r²SCANh run on LiAgBeAl2S5 (P21) finished: magnetization M = 0.00 μ_B/atom
DFT-r2SCAN run on ZnScO2 (No. 115) finished: magnetization M = 0.00 μ_B/atom
r²SCAN+rVV10 run on Ga3S4 (No. 13) finished: magnetization M = 0.00 μ_B/atom
DFT-r2SCAN run on Na2BeO2 (sodium beryllate) (No. 12) finished: magnetization M = 0.00 μ_B/atom
r²SCAN+U run on FePtInO5 (No. 1) finished: magnetization M = 0.00 μ_B/atom
DFT-r2SCAN run on Eu3Hf3Sb4 (P-6m2) (remark: the magnetic order is undecided) finished: magnetization M = 2.11 μ_B/atom
r²SCAN+rVV10 run on cubic cuprous telluride finished: magnetization M = 0.00 μ_B/atom
r²SCAN+rVV10 run on Zn3CoTe5 (P21) (remark: the magnetic order is undecided) finished: magnetization M = 0.11 μ_B/atom
r²SCAN+rVV10 run on YGaMoO6 (No. 33) finished: magnetization M = 0.00 μ_B/atom
r²SCAN+rVV10 run on HfP2Se6 (No. 146) finished: magnetization M = 0.00 μ_B/atom
DFT-r2SCAN run on Co2Zr2TaN5 (P-3m1) finished: magnetization M = 0.00 μ_B/atom
DFT-r2SCAN run on LaAu2InO4 (No. 147) finished: magnetization M = 0.00 μ_B/atom
DFT-r2SCAN run on RbKPt (No. 194) finished: magnetization M = 0.00 μ_B/atom
DFT-r2SCAN run on Sc4B (No. 63) finished: magnetization M = 0.00 μ_B/atom
DFT-r2SCAN run on Ti11CrGa6 (P-31m) (remark: the magnetic order is undecided) finished: magnetization M = 0.14 μ_B/atom
r²SCAN+rVV10 run on C3S2 (carbon subsulfide) (No. 64) finished: magnetization M = 0.00 μ_B/atom
r²SCAN+U run on Cd3Mn5O8 (No. 217) finished: magnetization M = 0.00 μ_B/atom
DFT-r2SCAN run on Sc3RhB2 (No. 62) (remark: the magnetic order is undecided) finished: magnetization M = 0.13 μ_B/atom
r²SCAN+rVV10 run on Cr9Te (P4/nmm) (remark: the magnetic order is undecided) finished: magnetization M = 0.40 μ_B/atom
r²SCAN+rVV10 run on Mg5CBi2 (No. 63) finished: magnetization M = 0.00 μ_B/atom
r²SCAN+rVV10 run on GeSb2Se5 (P-1) finished: magnetization M = 0.00 μ_B/atom
DFT-r2SCAN run on Nb2VO3 (No. 123) finished: magnetization M = 0.00 μ_B/atom
r²SCAN+rVV10 run on Ni4Co3V9C36Cl32 (No. 1) (remark: the magnetic order is undecided) finished: magnetization M = 0.17 μ_B/atom
r²SCAN+U run on Ge2O3 (R-3c) finished: magnetization M = 0.00 μ_B/atom